First-principles data

Calculations on an O atom (neighbours Ga at 1.81 Å (which has 4 O), Zn at 1.91 Å (4 O), Zn at 1.91 Å (4 O)) in Ga-Zn-O in the amorphous phase (Ga:Zn at. ratio 1:1) (defect-free, melt-quenched sample 6, broadened by 1 eV, energy scale aligned to the experimental peak of ZnO) with r2SCAN with a full core hole (remark: not checked against measurements; a learned potential made the glass) yield an O K-edge σ_abs at peak 1 of 4 of 1.01 Mb, a peak absorption cross section at the oxygen K edge (2nd peak out of 4) of 0.77 Mb, a σ_abs at the 3rd of 4 O K-edge peaks of 0.64 Mb and an O K-edge XAS peak cross-section (peak 4 of 4) of 0.48 Mb.
Calculations on a surface O atom (bonded to H and Ta, and to Al of the adsorbate; 0.8 Å below the adsorbate-free surface's top heavy atom; one of 2 alike) beside the adsorbed product of the step O-H* + AlCl3 → O-AlCl2* + HCl on am-Ta2O5 with a surface OH concentration of 4.7 per nm² (adsorbed at an areal density of 0.79/nm²) with r2SCAN ΔSCF on r2SCAN+rVV10 geometries (remark: its lab check passed, but had no case like this; one small patch, and a learned potential made the glass; the surface is metastable, as it has a lower form; the product may have lower forms) yield an O 1s core-level binding energy (CLBE, from the surface's pre-adsorption vacuum level, aligned to one measured peak) of 536.91 eV, a ΔBE(O 1s) vs. the substrate peak of 1.68 eV, an O 1s XPS shift due to initial-state effects, measured from the substrate's own peak of 0.28 eV and a ΔBE_final(O 1s) vs. substrate peak of 1.40 eV.